{"compound": "NH2/NH-terminated amorphous Si3N4 (4.3 NH2/nm², 4.3 NH/nm²)", "system": "reaction [C2H3O2]* + MoCl5 → Cl* + [C2H3O2]MoCl4 at a full inhibitor layer of acetic acid (bound by AcOH + NH2* → C2H3O2* + NH3; 4.3 per nm²), in-plane cell area 1.16 nm²", "method": "r2SCAN+rVV10", "remark": "an unconfirmed saddle; one patch of a glass that a learned potential made; the slab has a lower form", "transition-state Bader charge of the reacting Si atom [e]": 3.16, "transition-state Bader charge of the reacting O atom [e]": -1.30, "transition-state Bader charge of the reacting Mo atom [e]": 2.07, "transition-state Bader charge of the reacting Cl atom [e]": -0.46}
{"compound": "α-cristobalite SiO2(101) surface with a coverage of 4.9 F/nm²", "system": "etch step (*O)2SiF2 + H2O(g) → (*O)SiF2(OH) + *OH (H2O breaking the Si-O back bond; once the site has reacted with 1 HF), A_cell = 1.63 nm²", "method": "r2SCAN+rVV10", "remark": "charges from the smooth valence density", "transition-state Bader charge q of the reacting silicon atom [e]": 3.27, "transition-state Bader charge q of the reacting hydrogen atom [e]": 0.67}